Simulation summary

spinel Ni2GeO4 (+2% biaxial strain in (001), no Poisson relaxation) was studied in PET-OMat-S (machine-learned potential) (remark: without LO-TO splitting), where its ω_max(Γ) equals 667 cm⁻¹.
Al5N2PAs2 (space group Cm, monoclinic) was studied in DFT (PBEsol), where its harmonic average of the effective mass of holes over crystal directions equals 0.422 m_0.
BaAg2Sn3 (space group P6/mmm, hexagonal) was studied in PBEsol+SOC, where its electronic density of states near the Fermi level (within about 0.2 eV) equals 0.432 states/eV per atom.
CaTiPt2Al (space group I-4m2, tetragonal) was studied in HSE06 hybrid DFT, where its computed band gap E_g equals 0.0 eV.
Within rVV10, HgGaBr4 (space group P-1) (on the lattice of HgGaCl4) is found to have a computed lowest direct band-gap energy E_dir of 2.065 eV.
NbRhSb (space group F-43m) was studied in HISS, where its computed band gap E_g equals 0.0 eV.
Within DFT (PBEsol), Ga2BP3 (space group Imm2, orthorhombic) is found to have an average volume per atom of 17 Å^3/atom.
Within r2SCAN meta-GGA, CrB-type TaB (+1.6% biaxial strain in (001), no Poisson relaxation) is found to have a wavenumber of the lowest-lying optical phonon at the Brillouin zone centre (negative if imaginary) of 156.5 cm⁻¹.
ScCo3B (space group Pm-3m) was studied in DFT-LDA, where its computed band gap E_g equals 0.0 eV.
Within DFT (PBEsol), Ba2MoZnN (space group P4/mmm, tetragonal) is found to have a Debye temperature from elastic constants of 241.8 K.
Co5In (space group P-62m, hexagonal) was studied in DFT (PBEsol), where its electronic density of states near the Fermi level (within about 0.2 eV) equals 1.221 states/eV per atom, its electron spin polarization in an energy window around E_F equals -63.00 %, its Hill shear modulus equals 71.11 GPa, its modulus of elasticity (Hill average) equals 189.1 GPa, its C11 equals 256.6 GPa and its C12 equals 149.0 GPa.
Within DFT-LDA, V3Ag (space group Cmmm, orthorhombic) is found to have an E_form of 0.1 eV atom⁻¹.